crystal & case & functional & remark & E(+4/+3) − EV in bixbyite In2O3 [eV] \\
\hline
V_O–2H complex near the a-Al2O3/bixbyite In2O3(001) interface & in bixbyite In2O3, 2.4 Å from interface 1 & TASK & one site in one model; a metastable level in HSE06; the passivant doesn't stay bonded at the defect; a nearby site is lower; a lower state of another sort isn't counted; its depth differs with its charge; the same calculation in HSE06 missed its lab check & 2.14 \\